SnSSe [#186], (0001) plane strained biaxially by +3% by DFT-HSE06 -> theoretical lowest direct band-gap energy E_dir 1.416 eV
ordered AlAs0.375Sb0.625 [#160], ordered R3m structure with 38% unlike-atom pairs by DFT-HSE06 -> theoretical lowest direct band-gap energy E_dir 1.115 eV, energy difference ΔE with respect to the R3m arrangement having 25% dissimilar-atom pairs 1.041 meV/atom
carbon diselenide [#136] by HISS -> theoretical lowest direct band-gap energy E_dir 3.519 eV
ordered MgW0.5Mo0.5N2 [#187] by DFT-HSE06 -> theoretical lowest direct band-gap energy E_dir 2.307 eV
HfTiFe3Sb2 [R3m] by LDA (VWN) -> theoretical lowest direct band-gap energy E_dir 0.750 eV
PdZr2S6 [#2], at the lattice parameters of Ti2PdS6 by HSE06+D3 -> theoretical lowest direct band-gap energy E_dir 0.862 eV
Al2GaSb3 [#156], ordered P3m1 structure with 33% unlike-atom pairs by DFT (LDA) -> theoretical lowest direct band-gap energy E_dir 0.276 eV
ordered Sr0.5Ca0.5SO4 [#148], under uniaxial strain of +1.6% in the [0001] direction by WC -> theoretical lowest direct band-gap energy E_dir 6.134 eV
ordered In0.125Ga0.875Te0.25Se0.75 [#156] by r2SCAN50 -> theoretical lowest direct band-gap energy E_dir 3.073 eV
CaB2F8 [#164], (0001) plane strained biaxially by +1.6% by r2SCAN0 -> theoretical lowest direct band-gap energy E_dir 11.36 eV
C4H6O2Te2 [#2] by r2SCAN+rVV10 -> theoretical lowest direct band-gap energy E_dir 1.323 eV
BiYbO4 [#141] by DFT-HSE06 (remark: 4f levels left out) -> theoretical lowest direct band-gap energy E_dir 2.517 eV